Computed values

CrTi2HfN4 (space group Pmmm) by rSCAN -> D(E) averaged from about 0.2 eV below to about 0.2 eV above E_F 0.390 states/eV per atom, electron spin polarization in an energy window around E_F -1.92 %, max. atomic spin moment m_s 2.548 Bohr magnetons
Ba2ScNbO6 (space group P4/mmm), +3% uniaxial strain along [110], other dimensions held by r²SCAN (remark: doubtful) -> direction-averaged hole mass m_h (harmonic mean) 1.677 m₀
MgCo7O8 (space group Cm) by PBE+U -> mean atomic volume 12.2 Å³ per atom
cubic LaAlO3 (space group Pm-3m), -1.5% uniaxial strain along [111] by PET-OMAD-S (machine-learned potential) -> total energy per atom referenced to zero strain 3.116 meV per atom, σ (uniaxial, tension positive) -6.157 GPa
Y2ScAlO6 (space group R-3) by PBEsol -> ε_s 25.5
MnAs2O6 (space group P-31m) by LAK -> magnetic moment 0.56 μ_B/atom
MoSn2S6 (space group C2/m), -1% uniaxial strain along [100] by optB88-vdW -> D(E) averaged from about 0.2 eV below to about 0.2 eV above E_F 0.458 states/eV per atom, electron spin polarization in an energy window around E_F 41.64 %, max. atomic spin moment m_s 0.524 Bohr magnetons
YMnGe2O7 (space group Cmme) by PBE+U -> max. atomic spin moment m_s 3.850 Bohr magnetons
GaAuSb (space group P4/nmm) by MACE-MPA-0 (machine-learned potential) -> mean atomic volume 24.3 Å³ per atom
MgCd2SnO4 (space group P3m1) by AM05 -> D(E) averaged from about 0.2 eV below to about 0.2 eV above E_F 0.083 states/eV per atom
PbGeS2 (space group Pmc2_1) by GW (G0W0 from PBE) -> calculated electronic band gap 1.22 eV
ZnSnO2 (space group P4mm) by MACE-MPA-0+D3(BJ) (machine-learned potential) -> mean atomic volume 16.5 Å³ per atom